formula & system & functional & remark & log10 of the equilibrium site occupancy (fraction of sites) by the intact molecule at 400 °C, neglecting reactions \\
\hline
dried amorphous SiO2, with strained, exposed Si and 1.4 free OH per nm² & MoCl5 adsorbed on a full inhibitor layer of aniline (bound by aniline → C6H6N* + H*; 1.4 per nm²), less one molecule per cell,, 1.45 nm² cell, gas at 10 Pa & transition-state theory on optB88-vdW//r2SCAN+rVV10 & not checked against measurements; one patch of a glass that a learned potential made; the slab has a lower form; with estimated vibrations & -6.8 \\
bare TiN(100) & MoCl5 adsorbed on a full inhibitor layer of butanethiol (bound by BuSH → C4H9S* + ½ H2; 5.6 per nm²), less one molecule per cell,, 1.78 nm² cell, gas at 10 Pa & transition-state theory on rev-vdW-DF2//r2SCAN+rVV10 & not checked against measurements; the adsorbed precursor is ionized, so this holds only at about one per cell; the reference layer relaxed to a lower form; with estimated vibrations & -7.0 \\